Within HSE06 on r²SCAN geometries, an H atom (neighbours In at 1.71 Å (which has 3 O); nearest O at 3.06 and 3.21 Å) at an O vacancy holding two H (charge 0; as two H on metals; the missing O was bonded to 2 In and 1 Zn; nearest metals In at 2.1 Å, In at 2.5 Å, Zn at 2.5 Å, Zn at 2.6 Å and Zn at 3.7 Å) in a-InGaZnO4 (low density, 4.75 g/cc) (remark: such values missed their lab check, which had only other elements; a learned potential made the glass) is found to have a ²H quadrupole coupling constant C_Q of 0.063 MHz and a quadrupole asymmetry parameter η of 0.05. Within DFT (r2SCAN), one fluorine atom captured by a single vacancy in W (Pm-3n, no. 223) (the lowest of the inequivalent W sites, vacancies in equilibrium, under 1 bar of F2, if no compound forms) (remark: not checked against measurements) is found to have a log10 of the fluorine solubility (atoms per host atom) at 100 °C of -36.7, a log10 of the fluorine solubility (atoms per host atom) at 400 °C of -21.9 and a log10 of the fluorine solubility (atoms per host atom) at 800 °C of -15.0. gaseous IrCp(CO)(SMe2) (name: carbonyl(cyclopentadienyl)(dimethyl sulfide)iridium) was studied in ωB97M-V//ωB97X-D3(BJ), where its energy change on structural relaxation of the cation after vertical ionization equals -0.32 eV. Within rev-vdW-DF2, the band of the twist of SiH2 bonded to Cl and Ge (one mode per cell) at the reacting site after the step SiH2Cl2(g) → SiH2Cl* + Cl* (at neighbouring atoms of two dimers in one row (bare Ge and bare Ge)) on (001) face of silicon (2×1 structure, rest of the surface covered with H) (2.4 nm² cell) (remark: not checked against measurements; the product may have lower forms) is found to have an integrated IR absorption intensity per cell, polarised along the surface normal of 4.2 km/mol.